Computed values

According to HSE06 on r²SCAN+rVV10 geometries, hexagonal 4H-SrTiO₃ (stress-free, space group Cmc21) (remark: not checked against measurements; the 4H hexagonal cell's phonons weren't tested) has a calculated bandgap energy of 3.94 eV.
At the DFT-r2SCAN level, monoclinic (P21/c) ZrO2 with Lu on 6.25% of the cation sites and Ta on 6.25% of the cation sites (stress-free, one quasi-random Zr28Lu2Ta2O64 cell) (remark: not checked against measurements) shows a calculated bandgap energy (counting any defect levels) of 4.00 eV.
According to HSE06 on r²SCAN+rVV10 geometries, BaTiO₃ crystallized in a perovskite lattice (coherent (001) epilayer on SrVO₃ substrate, SG P4mm) (remark: not checked against measurements) has a calculated bandgap energy of 3.48 eV.
According to HSE06 on r²SCAN+rVV10 geometries, monoclinic (P21/c) HfO2 with Y on 12.5% of the cation sites and Ta on 12.5% of the cation sites (stress-free, one quasi-random Hf24Y4Ta4O64 cell) (remark: not checked against measurements) has a calculated bandgap energy (counting any defect levels) of 5.02 eV.
According to HSE06 on r²SCAN+rVV10 geometries, a SrTiO₃–BaZrO₃ perovskite superlattice with (111) orientation (3 and 1 cation planes in turn, stress-free, space group R3) (remark: not checked against measurements) has a calculated bandgap energy of 3.71 eV.
According to HSE06 on r²SCAN+rVV10 geometries, oxygen-deficient Al-doped rutile TiO₂ (2 Ti-site Al and 1 O vacancy in 8 f.u.) (lowest-energy config. found, (101) film, ε_biaxial = -1%, SG P1) (remark: not checked against measurements) has a calculated bandgap energy of 3.83 eV.
At the HSE06 on r²SCAN+rVV10 geometries level, Pca2₁ HfO₂ ((011)-oriented film under +1% epitaxial (biaxial) strain, coherent switching by the shift-across (SA) path through Pbcm) shows a calculated bandgap energy (at the transition state) of 5.93 eV.
At the DD-PBE0 on r²SCAN+rVV10 geometries level, monoclinic strontium zirconium oxide (Sr₄Zr₃O₁₀) in P2₁/c, no. 14 (remark: the Ruddlesden-Popper cell can't hold tilts that may lower it) shows a calculated bandgap energy of 5.88 eV.
At the r²SCAN+rVV10 level, an antiparallel bilayer of HfSe2 on GaSe in AbbA CbA stacking (sites lettered from the bottom, anions in capitals, strained to a common lattice) (remark: not checked against measurements) shows a calculated bandgap energy of 0.93 eV.
At the HSE06 on r²SCAN+rVV10 geometries level, Pca2₁ ZrO₂ (film orientation (001), biaxial strain ε = 0%) (remark: not checked against measurements) shows a calculated bandgap energy of 5.52 eV.
According to HSE06 on r²SCAN+rVV10 geometries, the 180° domain wall on the (10-10) plane in wurtzite CdSe (zigzag-type domain wall, IDB* configuration, strained biaxially by +3% transverse to the polar axis) (remark: not checked against measurements; small changes of the gap are unreliable) has a calculated bandgap energy (of a single domain, on the supercell's k-mesh) of 1.37 eV, a calculated bandgap energy (with the walls, on the supercell's k-mesh) of 1.37 eV, a ΔE_v (relative to single domain) of 0.02 eV and an E_c − E_c(single domain) of 0.02 eV.
According to DFT-PBEsol, a (110) superlattice of perovskite SrTiO3 and CaHfO3 (1 and 1 cation planes in turn, stress-free, space group Ccc2) (remark: not checked against measurements) has a calculated bandgap energy of 3.08 eV.
According to DFT-PBEsol, Gd,Ce-codoped m-HfO₂ (P21/c), 12.5% Gd and 6.25% Ce per cation site, compensating V_O on 3.12% of O sites (zero pressure, one Hf₂₆Gd₄Ce₂O₆₂ SQS) (remark: not checked against measurements; 4f levels left out) has a calculated bandgap energy (counting any defect levels) of 1.90 eV.
According to HSE06 on r²SCAN+rVV10 geometries, monoclinic (P21/c) Hf0.5Zr0.5O2 with Gd on 12.5% of the cation sites, Si on 6.25% of the cation sites and compensating vacancies on 3.12% of the O sites (stress-free, one quasi-random Hf13Zr13Gd4Si2O62 cell) (remark: not checked against measurements; 4f levels left out) has a calculated bandgap energy (counting any defect levels) of 5.17 eV.
According to DD-PBE0 on r²SCAN+rVV10 geometries, LaLuO₃ crystallized in a perovskite lattice ((001) thin film at a biaxial misfit strain of 0%, Pnma symmetry) (remark: not checked against measurements; 4f levels left out) has a calculated bandgap energy of 6.97 eV.
At the HSE06 on r²SCAN+rVV10 geometries level, antipolar orthorhombic (Pbca) ZrO2 with Gd on 6.25% of the cation sites and compensating vacancies on 1.56% of the O sites (clamped to the polar phase's (001) plane at 0% biaxial strain, in its own lowest orientation, one quasi-random Zr30Gd2O63 cell) (remark: not checked against measurements; 4f levels left out) shows a calculated bandgap energy (counting any defect levels) of 4.93 eV.
At the DFT-HSE06 level, the tetragonal polymorph of Hf₀.₅Zr₀.₅O₂ (P42/nmc) with titanium replacing 18.8% of the host cations (zero pressure, one Hf₁₃Zr₁₃Ti₆O₆₄ SQS) (remark: not checked against measurements; the tetragonal cell is distorted, and is tetragonal only on average) shows a calculated bandgap energy (counting any defect levels) of 4.91 eV.
According to DFT (LDA), polar o-Hf₀.₅Zr₀.₅O₂ with 6.25% of the cations replaced by Ca and 3.12% of the O sites left vacant as compensation ((001) film, -2% biaxial strain, one Hf₁₅Zr₁₅Ca₂O₆₂ SQS) (remark: not checked against measurements) has a calculated bandgap energy (counting any defect levels) of 3.58 eV.
At the r²SCAN+rVV10 level, a 4-layer WS₂ system with the bottom-to-top layer order AbA, CaC, AbA, BcB (sites labeled bottom to top, uppercase for anions and lowercase for cations) (remark: not checked against measurements) shows a calculated bandgap energy of 1.30 eV.
At the DFT (LDA) level, rock salt GaN with Sc on 45.8% of the cation sites (stress-free, one quasi-random Ga26Sc22N48 cell) (remark: the same calculation in HSE06 missed its lab check) shows a calculated bandgap energy (counting any defect levels) of 1.34 eV.
According to HSE06 on r²SCAN+rVV10 geometries, antipolar orthorhombic (Pbca) Hf0.5Zr0.5O2 with Gd on 6.25% of the cation sites and compensating vacancies on 1.56% of the O sites (clamped to the polar phase's (111) plane at +1% biaxial strain, in its own lowest orientation, one quasi-random Hf15Zr15Gd2O63 cell) (remark: not checked against measurements; 4f levels left out) has a calculated bandgap energy (counting any defect levels) of 5.10 eV.
According to HSE06 on r²SCAN+rVV10 geometries, layered hexagonal (held flat) Al0.67Sc0.33N with Ca on 18.8% of the cation sites and compensating vacancies on 6.25% of the N sites (stress-free, one quasi-random Al23Sc16Ca9N45 cell) (remark: this method missed its lab check) has a calculated bandgap energy (counting any defect levels) of 1.35 eV.
According to HSE06 on r²SCAN+rVV10 geometries, a perovskite BaTiO₃ supercell of 8 formula units with 1 Ti replaced by Al and another 1 by Ta (energetically most favorable arrangement found, stress-free monoclinic cell (Cm)) (remark: not checked against measurements) has a calculated bandgap energy of 3.45 eV.
At the DFT (LDA) level, (Be, Si)-codoped w-GaN with Be on 8.33% and Si on 8.33% of cation sites (zero pressure, one Ga₄₀Be₄Si₄N₄₈ SQS) (remark: the same calculation in HSE06 missed its lab check) shows a calculated bandgap energy (counting any defect levels) of 2.17 eV.